Calculated properties

AlC₂MoNb₂ in P6₃mc by DFT-PBEsol → compression modulus 225 GPa